## Co$_2$NiCu$_3$Sn$_2$ (space group #6), -0.5% [001] uniaxial strain
SevenNet-0 (machine-learned potential) results
V/N: 13 A^3/atom

## Ir$_5$Ni$_3$ (space group #119), -2.4% (001) biaxial strain
r2SCAN meta-GGA results
V/N: 13 A^3/atom